First-principles data

- CaAu2Cd (space group Fm-3m), Zn_Au, 1/16 substitution: DFT (LDA) density of states within about 0.4 eV of the Fermi level 0.376 states/eV per atom